Simulation summary

crystal  system  theory  remark  result
iodine loss from adsorbed SiF₂I (SiF₂I* → SiF₂* + I*) on the Si/Ti-terminated C54-TiSi₂(131) slab with bulk axes a < b < c  -  harmonic transition-state theory on RPBE//rev-vdW-DF2  -  base-10 logarithm of the forward reaction rate constant in s⁻¹ at 200 °C 12.1; base-10 logarithm of the forward reaction rate constant in s⁻¹ at 300 °C 12.2; base-10 logarithm of the forward reaction rate constant in s⁻¹ at 400 °C 12.3; log10 of the site-normalized backward rate constant in s⁻¹ at unit coverages, 300 °C 7.5
loss of one H atom from adsorbed CH₃C(O)CHCHCHCH to the Rh(211) surface, leaving CH₃C(O)CHCHCHC* and H*  -  harmonic transition-state theory on RPBE//rev-vdW-DF2  -  base-10 logarithm of the forward reaction rate constant in s⁻¹ at 200 °C 8.4; base-10 logarithm of the forward reaction rate constant in s⁻¹ at 300 °C 9.2; base-10 logarithm of the forward reaction rate constant in s⁻¹ at 400 °C 9.8; log10 of the site-normalized backward rate constant in s⁻¹ at unit coverages, 300 °C 2.6
the reaction Ru(Me-amd)2(CO)2* → Ru(Me-amd)(CO)2* + Me-amd* on Ru(10-15)  Me-amd: N,N'-dimethylacetamidinate  harmonic transition-state theory on optB88-vdW//rev-vdW-DF2  the same calculation in rev-vdW-DF2 missed its lab check on barriers  base-10 logarithm of the forward reaction rate constant in s⁻¹ at 200 °C 12.2; base-10 logarithm of the forward reaction rate constant in s⁻¹ at 300 °C 12.4; base-10 logarithm of the forward reaction rate constant in s⁻¹ at 400 °C 12.5; log10 of the site-normalized backward rate constant in s⁻¹ at unit coverages, 300 °C -4.4; base-10 logarithm of the reactive sticking coefficient at 300 °C 0.0
the reaction Ir(CH2CHCH2)(CO)3* + O* → Ir(CH2CCH2)(CO)3* + OH* on Ir(211)  -  harmonic transition-state theory on r2SCAN+rVV10//rev-vdW-DF2  the same calculation in rev-vdW-DF2 missed its lab check on barriers; the barrier may be far too high, as the path may not begin at the reactant's lowest pose; probably too high; only an estimate, as no saddle converged  lg(kf/s⁻¹) at 200 °C, site-normalised, unit coverages 7.2; lg(kf/s⁻¹) at 300 °C, site-normalised, unit coverages 8.4; lg(kf/s⁻¹) at 400 °C, site-normalised, unit coverages 9.3; log10 of the site-normalized backward rate constant in s⁻¹ at unit coverages, 300 °C 0.5
surface step MoO(CH₃)Cl₃* + H* → MoOCl₃* + CH₄* on the (321) face of molybdenum  -  harmonic transition-state theory on RPBE//rev-vdW-DF2  only an estimate, as no saddle converged; further bonds break past the saddle  lg(kf/s⁻¹) at 200 °C, site-normalised, unit coverages 4.1; lg(kf/s⁻¹) at 300 °C, site-normalised, unit coverages 5.8; lg(kf/s⁻¹) at 400 °C, site-normalised, unit coverages 7.0; log10 of the site-normalized backward rate constant in s⁻¹ at unit coverages, 300 °C 1.6
CH₃CH(CH₂)NC(CH₂)N(ads) → CH₃C(CH₂)NC(CH₂)N(ads) + H(ads) on NiSi(111) with mixed Ni/Si termination  -  harmonic transition-state theory on optB88-vdW//rev-vdW-DF2  the same calculation in rev-vdW-DF2 missed its lab check on barriers; a much lower path may exist  base-10 logarithm of the forward reaction rate constant in s⁻¹ at 200 °C 1.1; base-10 logarithm of the forward reaction rate constant in s⁻¹ at 300 °C 3.3; base-10 logarithm of the forward reaction rate constant in s⁻¹ at 400 °C 4.9; log10 of the site-normalized backward rate constant in s⁻¹ at unit coverages, 300 °C 2.9
Al(C₂H₅)₃Br* + TiBr₃* ⟶ Al(C₂H₅)₂Br* + Ti(C₂H₅)Br₃* step at the Al-terminated γ-TiAl (110) slab  -  harmonic transition-state theory on optB88-vdW//rev-vdW-DF2  the same calculation in rev-vdW-DF2 missed its lab check on barriers  lg(kf/s⁻¹) at 200 °C, site-normalised, unit coverages 8.0; lg(kf/s⁻¹) at 300 °C, site-normalised, unit coverages 8.6; lg(kf/s⁻¹) at 400 °C, site-normalised, unit coverages 9.0; log10 of the site-normalized backward rate constant in s⁻¹ at unit coverages, 300 °C 5.2
surface reaction Al(acac)(ads) → Al(ads) + acac(ads) on Cu(111)  acac: acetylacetonate  harmonic transition-state theory on optB88-vdW//rev-vdW-DF2  the same calculation in rev-vdW-DF2 missed its lab check on barriers  base-10 logarithm of the forward reaction rate constant in s⁻¹ at 200 °C -11.5; base-10 logarithm of the forward reaction rate constant in s⁻¹ at 300 °C -7.2; base-10 logarithm of the forward reaction rate constant in s⁻¹ at 400 °C -4.2; log10 of the site-normalized backward rate constant in s⁻¹ at unit coverages, 300 °C 12.3